Calculated properties

Ni-Sn compound Ni8Sn (No. 139) by DFT-HSE06 (remark: doubtful: it relaxed to a cell whose proportions differ from the given one's by over 8%) => mean density of states in a window of roughly ±0.2 eV centred on EF 0.330 states/eV per atom, spin polarization near the Fermi level -21.85 %, maximum site-projected spin moment 0.822 Bohr magnetons
HfTi3C2N2 (No. 47) by DFT-r2SCAN => mean density of states in a window of roughly ±0.2 eV centred on EF 0.276 states/eV per atom
In5N2AsSb2 (No. 160) by DFT-PBEsol => mean density of states in a window of roughly ±0.2 eV centred on EF 0.200 states/eV per atom
Nb-Au compound NbAu4 (No. 87) by WC => mean density of states in a window of roughly ±0.2 eV centred on EF 0.919 states/eV per atom
ZnPd2In (Fm-3m) by DFT-HSE06 => mean density of states in a window of roughly ±0.2 eV centred on EF 0.296 states/eV per atom, mean magnitude of the group velocity on the Fermi surface 12.13 10⁵ m/s
LaZnSn2Si (lanthanum zinc tin silicide) (No. 107), using the LaZnAl2Si cell parameters by r2SCAN+SOC => mean density of states in a window of roughly ±0.2 eV centred on EF 0.406 states/eV per atom
W-Cu-Rh compound W2CuRh (No. 25) by HSE12 => mean density of states in a window of roughly ±0.2 eV centred on EF 0.423 states/eV per atom, mean magnitude of the group velocity on the Fermi surface 6.133 10⁵ m/s
Ca2PtRh3 (R-3m) by DFT-r2SCAN => mean density of states in a window of roughly ±0.2 eV centred on EF 0.748 states/eV per atom, directionally averaged bare plasma frequency 4.736 eV, ħω_p,ab 4.753 eV, Drude plasma frequency for light polarized along c 4.703 eV, directionally averaged resistivity–mean free path product 11.84 10⁻¹⁶ Ω m², bulk resistivity × MFP, basal plane 11.72 10⁻¹⁶ Ω m²
Cu2Ge2STe3 (R3m) by r2SCAN+rVV10 (remark: doubtful) => mean density of states in a window of roughly ±0.2 eV centred on EF 0.493 states/eV per atom
Zr-Ir-Zn compound ZrIr2Zn (No. 123) by DFT (LDA) => mean density of states in a window of roughly ±0.2 eV centred on EF 0.216 states/eV per atom, mean magnitude of the group velocity on the Fermi surface 5.877 10⁵ m/s
HgGaSSe (No. 160) by vdW-DF2 => mean density of states in a window of roughly ±0.2 eV centred on EF 0.697 states/eV per atom
SnSi7 (tin silicide) (No. 156), ε_[1-100] = -2.4%, uniaxial by DFT-PBEsol => mean density of states in a window of roughly ±0.2 eV centred on EF 0.098 states/eV per atom, strain energy 3.864 meV/atom, σ (uniaxial, tension positive) -2.610 GPa
V-W compound V3W5 (No. 229) by HSE12 => mean density of states in a window of roughly ±0.2 eV centred on EF 0.503 states/eV per atom
La2MnCoSi6 (lanthanum manganese cobalt silicide) (No. 38), (001)-plane biaxial strain: -2.25% by MGGAC => mean density of states in a window of roughly ±0.2 eV centred on EF 0.416 states/eV per atom
CuPtNiAl3 (P4mm) by vdW-DF3-opt2 => mean density of states in a window of roughly ±0.2 eV centred on EF 0.297 states/eV per atom
Pt-Rh-Cd compound PtRh2Cd (No. 65) by DFT-r2SCAN => mean density of states in a window of roughly ±0.2 eV centred on EF 0.963 states/eV per atom, mean magnitude of the group velocity on the Fermi surface 4.296 10⁵ m/s
Sc-Ag-Ga compound Sc2AgGa (No. 225) by r2SCAN+rVV10 => mean density of states in a window of roughly ±0.2 eV centred on EF 0.619 states/eV per atom, mean magnitude of the group velocity on the Fermi surface 3.310 10⁵ m/s
Sn3Si2 (tin silicide) (No. 44), ε_[010] = -1%, uniaxial by DFT-PBEsol => mean density of states in a window of roughly ±0.2 eV centred on EF 0.084 states/eV per atom, strain energy 0.767 meV/atom, σ (uniaxial, tension positive) -0.793 GPa
Hf2WSSe5 (P3m1) by rVV10 => mean density of states in a window of roughly ±0.2 eV centred on EF 0.252 states/eV per atom, modulus of rigidity (Hill average) 26.09 GPa, Young's modulus (Voigt–Reuss–Hill average) 63.91 GPa, C11 117.2 GPa, C12 22.47 GPa, C13 13.28 GPa
Ti-V-W compound Ti2VW (No. 225) by DFT-PBEsol => mean density of states in a window of roughly ±0.2 eV centred on EF 1.729 states/eV per atom, mean magnitude of the group velocity on the Fermi surface 3.236 10⁵ m/s, spin polarization near the Fermi level -13.35 %, modulus of rigidity (Hill average) 35.18 GPa, Young's modulus (Voigt–Reuss–Hill average) 98.10 GPa, C11 199.7 GPa
W2MoSi2C5 (P3m1) by HSE12 => mean density of states in a window of roughly ±0.2 eV centred on EF 0.271 states/eV per atom
Ba-Sr-Mg compound BaSrMg (No. 216) by HISS => mean density of states in a window of roughly ±0.2 eV centred on EF 1.516 states/eV per atom, mean magnitude of the group velocity on the Fermi surface 2.753 10⁵ m/s
Ta-Ir-In compound Ta3Ir2In3 (No. 189) by HISS => mean density of states in a window of roughly ±0.2 eV centred on EF 0.460 states/eV per atom
Hf6TeSe3 (No. 38), using the Ti6TeSe3 cell parameters by SCAN => mean density of states in a window of roughly ±0.2 eV centred on EF 0.372 states/eV per atom
MnCo (Pm-3m) by DFT-HSE06 => mean density of states in a window of roughly ±0.2 eV centred on EF 0.824 states/eV per atom, spin polarization near the Fermi level -70.59 %, maximum site-projected spin moment 4.017 Bohr magnetons
CdLa3O (Pm-3m), +1% uniaxial strain along [110] by optB88-vdW (remark: doubtful) => mean density of states in a window of roughly ±0.2 eV centred on EF 0.683 states/eV per atom
Zr-In compound Zr3In (No. 223) by DFT-r2SCAN => mean density of states in a window of roughly ±0.2 eV centred on EF 1.056 states/eV per atom
TiSnSeTe3 (No. 156) by MS1 => mean density of states in a window of roughly ±0.2 eV centred on EF 0.520 states/eV per atom
Sr-Li-Cu compound SrLiCu2 (No. 166) by DFT-r2SCAN (remark: doubtful) => mean density of states in a window of roughly ±0.2 eV centred on EF 0.339 states/eV per atom
Mg-Cu-Au compound Mg2CuAu4 (No. 139) by DFT-PBEsol (remark: doubtful) => mean density of states in a window of roughly ±0.2 eV centred on EF 0.327 states/eV per atom
Ti4AsInN2 (No. 187), using the Ti4AuInN2 cell parameters by DFT-PBEsol => mean density of states in a window of roughly ±0.2 eV centred on EF 0.629 states/eV per atom
GeSn (No. 53), using the SiSn cell parameters by DFT (LDA) => mean density of states in a window of roughly ±0.2 eV centred on EF 0.068 states/eV per atom